DFT results

Task: estimate the r2SCAN ΔSCF on r2SCAN+rVV10 geometries result for a Si atom (in C4H12N2Si; bonded to 2 N, and to 2 O of the surface) of reacted SiH(NMe2)3 (split into C4H12N2Si (on Ga and O), H (on Ga) and C2H6N (on Ga)) on β-Ga₂O₃ (010) surface without adsorbates (adsorbed at an areal density of 0.73/nm²) (remark: not checked against measurements; the surface is metastable, as it has a lower form; other products may be lower).
Answer: core-level Si 2p3/2 binding-energy shift (relative to Si bonded to H and 3 N in gaseous SiH(NMe2)3) 1.94 eV, initial-state part of the Si 2p3/2 shift (relative to Si bonded to H and 3 N in gaseous SiH(NMe2)3) 2.96 eV and final-state (screening) part of the Si 2p3/2 shift (relative to Si bonded to H and 3 N in gaseous SiH(NMe2)3) -1.02 eV

Q: What does HSE06 on r2SCAN geometries give for a Zn atom (bonded to 4 O; 2.61 Å from the defect) at an O vacancy (charge +2; the missing O was bonded to 2 In and 1 Zn; nearest metals In at 2.3 Å, Zn at 2.6 Å, Zn at 2.8 Å, In at 2.9 Å and Zn at 3.2 Å) in amorphous multicomponent oxide with In, Ga and Zn cations in a mole ratio of 2:1:2 (remark: such values missed their lab check; a learned potential made the glass; the sign means little, as η is near 1)?
A: The quadrupole coupling C_Q of ⁶⁷Zn is -19.3 MHz.

Task: estimate the harmonic transition-state theory on RPBE//rev-vdW-DF2 result for the reaction Al(CH3CH(CH2)CH3)(dmap)* → Al(CH3CH(CH2)CH3)* + dmap* on Al-terminated NiAl(100) (dmap: 1-dimethylamino-2-propoxide) (remark: DFT didn't follow the whole path).
Answer: log10 of the forward rate constant in s⁻¹ (200 °C) 6.8, log10 of the forward rate constant in s⁻¹ (300 °C) 7.9, log10 of the forward rate constant in s⁻¹ (400 °C) 8.7 and log10 of the backward rate constant in s⁻¹ (300 °C, per site at unit coverages) 2.9

Q: What does r2SCAN-D4//ωB97X-D3(BJ) give for gaseous Ti(OMe)4(AsH3) (name: (arsine)tetramethoxotitanium) (remark: not checked against measurements)?
A: The vertical ionization energy is 8.64 eV, the adiabatic ionization energy (the cation is in loosely held pieces) is 7.16 eV, the adiabatic electron affinity (the anion is in loosely held pieces) is 0.17 eV and the anion vertical detachment energy (the anion is in loosely held pieces) is 0.89 eV.